Calculated properties

LAK on r2SCAN geometries gives a Ga atom (bonded to 4 O; 2.85 Å from the defect) at an O vacancy holding two H (charge +2; as one H on metal and a hydroxyl; the missing O was bonded to 2 In and 2 Zn; nearest metals In at 1.9 Å, In at 2.1 Å, Zn at 2.4 Å, Zn at 3.1 Å and Ga at 3.6 Å) in low-density non-crystalline InGaZnO4 (mass density 5.53 g/cm³) (remark: such values missed their lab check; a learned potential made the glass) a quadrupole coupling C_Q of ⁷¹Ga of -15.6 MHz. HSE06 on r2SCAN geometries predicts that a Ga atom (bonded to 5 O; 3.58 Å from the defect) at an O vacancy holding one H (charge -1; as H on metal; the missing O was bonded to 3 Ga; nearest metals Ga at 1.3 Å, Ga at 1.6 Å, Ga at 2.6 Å, Ga at 3.5 Å and Ga at 3.5 Å) in Ga2O3 in the amorphous state (remark: such values missed their lab check; a learned potential made the glass; metals trap two of the electrons, and in HSE06 such forms are almost never as stable as charge +1) has a quadrupole coupling C_Q of ⁷¹Ga of -11.6 MHz. LAK on r2SCAN geometries gives a Ga atom (bonded to 5 O; 3.45 Å from the defect) at interstitial H (charge -1; as a hydroxyl; nearest metals Ga at 2.4 Å, Ga at 2.5 Å, Ga at 2.9 Å, In at 3.1 Å and Ga at 3.3 Å) in amorphous In-Ga-Zn-O (In:Ga:Zn = 1:4:1) (remark: such values missed their lab check; a learned potential made the glass; metals trap two of the electrons, and in HSE06 such forms are almost never as stable as charge +1) a quadrupole coupling C_Q of ⁷¹Ga of -19.8 MHz.